First-principles data

formula & symmetry & system & functional & remark & result \\
\hline
monoclinic ZrO2 & P21/c & N on O's site, on the 4e site with 3 Zr + 1 O neighbours at a mean 2.21 Å, with the pure elements as reservoirs & HSE06 & an unsure finite-size correction; not checked against measurements & defect formation energy at the valence band maximum (q = +5) -1.97 eV \\
ordered Ge$_{0.25}$Si$_{0.75}$ & P$\bar{4}$m2 & Si-site Er, an ordered alloy, on the 2g site with 2 Si + 2 Ge neighbours at a mean 2.38 Å, with chemical potentials relative to the elements of 0 eV for Er and 0 eV for Si & r2SCAN with HSE06 band edges & the guest's 4f shell is frozen; not checked against measurements & defect formation energy at the valence band maximum (q = +1) 1.91 eV; defect formation energy at the valence band maximum (q = 0) 2.21 eV; defect formation energy at the valence band maximum (q = -1) 2.65 eV \\